r2SCAN+rVV10 predicts that monoclinic BiRb$_3$Te$_6$Tm$_2$ (C2/m) has a density of states effective mass for electrons of 1.5 m0, an effective conduction band density of states (300 K) of 4.6e+19 cm^-3, an energy separation to the next conduction band of 0.12 eV, a hole effective mass m$_p$* of 1.6 m0, a valence band DOS mass of 4.0 m0 and a valence-band effective DOS at 300 K of 2e+20 cm^-3.
r2SCAN+rVV10 gives C15H12O4 (P21) a density of states effective mass for electrons of 14 m0, an effective conduction band density of states (300 K) of 1.3e+21 cm^-3, an energy separation to the next conduction band of 0.00 eV, a hole effective mass m$_p$* of 7.1 m0, a valence band DOS mass of 10 m0 and a valence-band effective DOS at 300 K of 8e+20 cm^-3.
r2SCAN+rVV10 gives K2FeGeTe4 (I-42m) a density of states effective mass for electrons of 0.24 m0, an effective conduction band density of states (300 K) of 2.9e+18 cm^-3, an energy distance to the next-lowest conduction band with the same spin orientation of 2.68 eV, an energy offset to the CBM of the other spin channel of 0.25 eV, a hole effective mass m$_p$* of 1.1 m0 and a valence band DOS mass of 4.9 m0.
r²SCAN predicts that monoclinic FeS$_5$Th$_2$ (C2/c) has a density of states effective mass for electrons of 9.7 m0, an effective conduction band density of states (300 K) of 7.6e+20 cm^-3, an energy distance to the next-lowest conduction band with the same spin orientation of 0.03 eV, a hole effective mass m$_p$* of 4.9 m0, a valence band DOS mass of 6.9 m0 and a valence-band effective DOS at 300 K of 4.6e+20 cm^-3.
r²SCAN gives triclinic MgO$_8$P$_2$SnSr (P-1) a density of states effective mass for electrons of 3.9 m0, an effective conduction band density of states (300 K) of 1.9e+20 cm^-3, an energy separation to the next conduction band of 0.66 eV, a hole effective mass m$_p$* of 2.8 m0, a valence band DOS mass of 6.5 m0 and a valence-band effective DOS at 300 K of 4.1e+20 cm^-3.
r²SCAN predicts that monoclinic BLiNa$_2$O$_3$ (C2) has a density of states effective mass for electrons of 0.53 m0, an effective conduction band density of states (300 K) of 9.7e+18 cm^-3, an energy separation to the next conduction band of 2.89 eV, a hole effective mass m$_p$* of 9.7 m0, a valence band DOS mass of 11 m0 and a valence-band effective DOS at 300 K of 8.6e+20 cm^-3.
r2SCAN+rVV10 predicts that BaCaCdAs2 (Cmc21) has a density of states effective mass for electrons of 0.52 m0, an effective conduction band density of states (300 K) of 9.5e+18 cm^-3, an energy separation to the next conduction band of 0.18 eV, a hole effective mass m$_p$* of 0.48 m0, a valence band DOS mass of 0.65 m0 and a valence-band effective DOS at 300 K of 1.3e+19 cm^-3.
r2SCAN+rVV10 predicts that hexagonal AlSe (P6$_3$mc) has a density of states effective mass for electrons of 1.4 m0, an effective conduction band density of states (300 K) of 4e+19 cm^-3, an energy separation to the next conduction band of 0.00 eV, a hole effective mass m$_p$* of 0.55 m0, a valence band DOS mass of 1.5 m0 and a valence-band effective DOS at 300 K of 4.8e+19 cm^-3.
r²SCAN predicts that B2 ClNa (Pm-3m) has a density of states effective mass for electrons of 0.38 m0, an effective conduction band density of states (300 K) of 6e+18 cm^-3, an energy separation to the next conduction band of 4.16 eV, a hole effective mass m$_p$* of 1.3 m0, a valence band DOS mass of 4.5 m0 and a valence-band effective DOS at 300 K of 2.4e+20 cm^-3.
r²SCAN predicts that Cs4UO2(CO3)3 (C2/c) has a density of states effective mass for electrons of 49 m0, an effective conduction band density of states (300 K) of 8.7e+21 cm^-3, an energy separation to the next conduction band of 0.00 eV, a valence band DOS mass of 20 m0, a valence-band effective DOS at 300 K of 2.2e+21 cm^-3 and an energy spacing of the two uppermost valence bands of 0.00 eV.
r2SCAN+rVV10 predicts that triclinic C$_{18}$H$_{10}$CrO$_5$ (P-1) has a density of states effective mass for electrons of 4.1 m0, an effective conduction band density of states (300 K) of 2.1e+20 cm^-3, an energy separation to the next conduction band of 0.25 eV, a valence band DOS mass of 19 m0, a valence-band effective DOS at 300 K of 2.1e+21 cm^-3 and an energy spacing of the two uppermost valence bands of 0.02 eV.
r2SCAN+rVV10 gives BaPtS2 (Cmcm) a density of states effective mass for electrons of 0.70 m0, an effective conduction band density of states (300 K) of 1.5e+19 cm^-3, an energy separation to the next conduction band of 0.64 eV, a hole effective mass m$_p$* of 0.77 m0, a valence band DOS mass of 3.3 m0 and a valence-band effective DOS at 300 K of 1.5e+20 cm^-3.
r²SCAN gives cubic N$_2$Sn (Pa-3) a density of states effective mass for electrons of 2.7 m0, an effective conduction band density of states (300 K) of 1.1e+20 cm^-3, an energy separation to the next conduction band of 1.67 eV, a hole effective mass m$_p$* of 0.61 m0, a valence band DOS mass of 1.6 m0 and a valence-band effective DOS at 300 K of 5.1e+19 cm^-3.
r2SCAN+rVV10 predicts that monoclinic CeK$_3$Sb$_2$Te$_6$ (C2/m) has a density of states effective mass for electrons of 3.6 m0, an effective conduction band density of states (300 K) of 1.7e+20 cm^-3, an energy distance to the next-lowest conduction band with the same spin orientation of 0.00 eV, an energy offset to the CBM of the other spin channel of 0.10 eV, a valence band DOS mass of 20 m0 and a valence-band effective DOS at 300 K of 2.2e+21 cm^-3.
r2SCAN+rVV10 gives hexagonal MoS$_4$Se$_4$W$_3$ (P-6m2) a density of states effective mass for electrons of 1.5 m0, an effective conduction band density of states (300 K) of 4.7e+19 cm^-3, an energy separation to the next conduction band of 0.00 eV, a hole effective mass m$_p$* of 0.91 m0, a valence band DOS mass of 0.82 m0 and a valence-band effective DOS at 300 K of 1.9e+19 cm^-3.
r²SCAN predicts that tetragonal BaNa$_2$O$_4$Sn (I-42m) has a density of states effective mass for electrons of 0.41 m0, an effective conduction band density of states (300 K) of 6.6e+18 cm^-3, an energy separation to the next conduction band of 2.62 eV, a hole effective mass m$_p$* of 2.7 m0, a valence band DOS mass of 4.1 m0 and a valence-band effective DOS at 300 K of 2.1e+20 cm^-3.